Calculated properties

compound & case & method & remark & result \\
\hline
WC-type tantalum nitride & nitrogen-site fluorine paired with the nitrogen vacancy, in the lowest-lying minimum on its diffusion path & PBEsol & a rival form or path lies close; a doubtful electronic state; not checked against measurements & lowest principal elastic dipole moment (positive sign: defect expands the lattice) 0.7 eV; intermediate eigenvalue of the elastic dipole tensor (positive for lattice expansion) 6.7 eV; largest principal value of the elastic dipole tensor (positive for lattice expansion) 13.0 eV \\
Si (Fd-3m) with As on 1.85% of the Si sites (9.2×10²⁰ cm⁻³) & periodic array of neutral dopants, at the undoped r2SCAN lattice, no spin-orbit coupling & LAK on r²SCAN geometries & not checked against measurements & Fermi level relative to the conduction band minimum of the undoped host at the same electron concentration with a jellium background 0.255 eV \\
gas-phase reaction Pb(NMe2)2 → Pb(NMe2) + NMe2 & - & PBE0-D3(BJ) & not checked against measurements & bond dissociation enthalpy, ΔH_298 181.2 kJ/mol; reaction entropy at 298 K and 1 bar 178 J/(mol K) \\
pristine Ru(0001) & reaction Ru(EtCp)(dmpd) → C14H19Ru* + H* (by C-H scission; Ru(EtCp)(dmpd) = (2,4-dimethylpentadienyl)(ethylcyclopentadienyl)ruthenium) at a full inhibitor layer of butylphosphonic acid (bound by BuPO3H2 → PC4H10O3* + ½ H2; 5.7 per nm²), less one molecule per cell,, at a gas pressure of 10 Pa, in a 1.57 nm² simulation cell & transition-state theory on r²SCAN+rVV10 & not checked against measurements; a higher saddle may lie on the way; a product has no bond to the surface, and might desorb; an unconfirmed saddle; the reference layer relaxed to a lower form; with estimated vibrations & log10(r_net / s⁻¹) per site at 150 °C, competing reactions neglected -30.6; log10(r_net / s⁻¹) per site at 250 °C, competing reactions neglected -25.0; log10(r_net / s⁻¹) per site at 350 °C, competing reactions neglected -21.1 \\